Mo3C2 [R-3c] was studied in r2SCAN, where its lowest optical phonon frequency at Γ equals 102 cm^-1 and its frequency of the highest optical mode at q = 0 neglecting LO–TO splitting equals 670 cm^-1.
Within r2SCAN, CaFeC2 [Amm2] is found to have a lowest optical phonon frequency at Γ of 212 cm^-1 and a frequency of the highest optical mode at q = 0 neglecting LO–TO splitting of 1362 cm^-1.